Calculated properties

compound; space group; system; method; remark; overall reaction energy per atom removed [eV]
(111) CdF2 surface; -; reaction Cd* + 2 F* + 2 H2(g) → Cd vacancy + CdH2(g) + 2 HF(g) at a top Cd atom (originally bonded to 7 F), 1.50 nm² cell; RPBE//r²SCAN+rVV10; r2SCAN+rVV10 missed its lab check on which materials etch; 2.79
solid Y2O3; Ia-3; etch reaction 1/2 Y2O3(s) + 3 HCl(g) + CH3CN(g) → YCl3(CH3CN)(g) + 1.5 H2O(g); RPBE//r²SCAN+rVV10; only r2SCAN+rVV10 has a lab check's verdict; -0.90
amorphous-state ZrF4; -; reaction Zr* + 4 F* + 4 HBr(g) → Zr vacancy + ZrBr4(g) + 4 HF(g) at a top Zr atom (originally bonded to 6 F), 1.39 nm² cell; rev-vdW-DF2//r²SCAN+rVV10; "r2SCAN+rVV10 missed its lab check on which materials etch; one site of one small amorphous model"; 3.24
fluorinated m-HfO2(-111) with 18.3 F/nm²; -; "reaction Hf* + 4 F* + 2 HNMe2(g) → Hf vacancy + HfF2(NMe2)2(g) + 2 HF(g) at a top Hf atom (originally bonded to 6 F; already out on the surface, 6.3 Å from its lattice site), in a rebuilt form of the surface, 1.31 nm² cell"; RPBE//r²SCAN+rVV10; "r2SCAN+rVV10 missed its lab check on which materials etch; the surface has many rebuilt forms, and lower ones may exist; the surface is metastable, as it has a lower form"; 3.34